A (001) slab of LaAu (thickness ~9 Å, Cu replacing the outermost Au atoms) was studied in PBEsol, where its density of states within about 0.2 eV of the Fermi level equals 0.989 states/eV per atom. The (11-20) surface of NbPtCu (P-6m2) (4.3 Å film) was studied in r2SCAN+SOC, where its density of states within about 0.2 eV of the Fermi level equals 0.924 states/eV per atom. A (110) film of Ti2NbSb (about 10 Å thick (on the ordered crystal's own axes), with Bi for the outermost Sb) was studied in TM, where its density of states within about 0.2 eV of the Fermi level equals 0.908 states/eV per atom. the Ni4CuAl5(110) surface (P4/mmm) (film thickness 8.2 Å) was studied in HSE12 (remark: doubtful), where its density of states within about 0.2 eV of the Fermi level equals 0.291 states/eV per atom. Within vdW-DF-cx, a (10-10) film of ScPtSn (about 8 Å thick, with Pd for the outermost Pt) is found to have a density of states within about 0.2 eV of the Fermi level of 0.869 states/eV per atom. Within r2SCAN, the Rh3Cu(11-20) surface (R-3m) (film thickness 4.0 Å) is found to have a density of states within about 0.2 eV of the Fermi level of 1.679 states/eV per atom. Within AM05, the (11-20) surface of TiNbC (R3m) (4.6 Å film) (remark: doubtful: the k-mesh, or the interpolation on it, may be too coarse) is found to have a density of states within about 0.2 eV of the Fermi level of 1.125 states/eV per atom. the CaMg3(0001) surface (P63/mmc) (film thickness 10.6 Å) was studied in TM (remark: doubtful), where its density of states within about 0.2 eV of the Fermi level equals 0.617 states/eV per atom. Within LDA (VWN), the Pd3AuCu(001) surface (C2/c) (film thickness 6.7 Å) is found to have a density of states within about 0.2 eV of the Fermi level of 1.373 states/eV per atom. Within r2SCAN+SOC, the (100) surface of RhPt8Al2 (C2/m) (13.3 Å film) is found to have a density of states within about 0.2 eV of the Fermi level of 0.948 states/eV per atom. the Ni3In2(10-11) surface (P63/mmc) (film thickness 8.5 Å) was studied in r2SCAN, where its density of states within about 0.2 eV of the Fermi level equals 0.581 states/eV per atom. Within r2SCAN, the rock-salt ZrN(001) surface (Fm-3m) (film thickness 20.5 Å) is found to have a density of states within about 0.2 eV of the Fermi level of 0.336 states/eV per atom. The (100) surface of Ag4Al3 (Immm) (7.6 Å film) was studied in PBEsol+D3(BJ), where its density of states within about 0.2 eV of the Fermi level equals 0.308 states/eV per atom. Within r2SCAN, the Sc2Cu2Bi(101) surface (P4/mbm) (film thickness 5.0 Å) is found to have a density of states within about 0.2 eV of the Fermi level of 0.873 states/eV per atom. the NbWMn4(10-10) surface (P-3m1) (film thickness 12.2 Å) was studied in HSE06 (remark: doubtful: the cells may be in different spin or electronic states, so their differences needn't come from the stated change), where its density of states within about 0.2 eV of the Fermi level equals 0.773 states/eV per atom. Within PBEsol, NbRh2Al (P4/mmm) is found to have a density of states within about 0.2 eV of the Fermi level of 0.540 states/eV per atom, a mean Fermi velocity of 5.739 10⁵ m/s, a shear modulus (Hill average) of 113.8 GPa, a Young's modulus (Hill average) of 292.9 GPa, an elastic constant C11 of 395.2 GPa and an elastic constant C12 of 119.5 GPa. A (100) film of PdNiP (about 14 Å thick (on the ordered crystal's own axes), with Pt for the outermost Ni) was studied in r2SCAN, where its density of states within about 0.2 eV of the Fermi level equals 0.394 states/eV per atom. the MgIn2P2(10-10) surface (P63/mmc) (film thickness 6.8 Å) was studied in PBEsol, where its density of states within about 0.2 eV of the Fermi level equals 0.803 states/eV per atom. the Ir5Pt(010) surface (Cmmm) (film thickness 17.3 Å) was studied in HSE06, where its density of states within about 0.2 eV of the Fermi level equals 0.882 states/eV per atom. the Nb2WMo8(001) surface (C2/m) (film thickness 13.6 Å) was studied in r2SCAN, where its density of states within about 0.2 eV of the Fermi level equals 0.759 states/eV per atom. Within r2SCAN, the Ti2NbPd(110) surface (P4/mmm) (film thickness 4.5 Å) is found to have a density of states within about 0.2 eV of the Fermi level of 1.611 states/eV per atom. the SrNi4P2(001) surface (P42/mnm) (film thickness 8.7 Å) was studied in HSE06, where its density of states within about 0.2 eV of the Fermi level equals 0.497 states/eV per atom. Within WC, BaSr2Pd (Cmcm) is found to have a density of states within about 0.2 eV of the Fermi level of 0.605 states/eV per atom. Li3NdBi2 (P-3m1) was studied in PBEsol, where its density of states within about 0.2 eV of the Fermi level equals 1.439 states/eV per atom, its spin polarisation near the Fermi level equals 88.68 % and its largest spin moment on one atom equals 3.319 μB. Within HSE06, the RhCo4(110) surface (I4/mmm) (film thickness 5.4 Å) (remark: doubtful: the cells may be in different spin or electronic states, so their differences needn't come from the stated change) is found to have a density of states within about 0.2 eV of the Fermi level of 0.340 states/eV per atom, a spin polarisation near the Fermi level of -39.56 % and a largest spin moment on one atom of 2.173 μB. CaPd2InGa (P4/nmm) was studied in MS-B86bl, where its density of states within about 0.2 eV of the Fermi level equals 0.476 states/eV per atom. Within HSE06, YInSn (P3m1) is found to have a density of states within about 0.2 eV of the Fermi level of 0.114 states/eV per atom. Within MS-B86bl, a two-dimensional (2D) nanosheet of Zr3TaSe7Te (Cm) (2-layer) is found to have a density of states within about 0.2 eV of the Fermi level of 0.337 states/eV per atom. Within vdW-DF3-opt1, the Nb3Ag2(110) surface (I4/mmm) (film thickness 9.5 Å) is found to have a density of states within about 0.2 eV of the Fermi level of 0.707 states/eV per atom. The (11-20) surface of Sr2AuAl (R3m) (9.0 Å film) was studied in HSE06, where its density of states within about 0.2 eV of the Fermi level equals 0.726 states/eV per atom. the Zr3MoC2N2(010) surface (Cm) (film thickness 4.8 Å) was studied in r2SCAN+SOC, where its density of states within about 0.2 eV of the Fermi level equals 0.408 states/eV per atom. the ZrTi2Nb6(100) surface (C2/m) (film thickness 9.6 Å) was studied in HSE12s+SOC, where its density of states within about 0.2 eV of the Fermi level equals 1.056 states/eV per atom.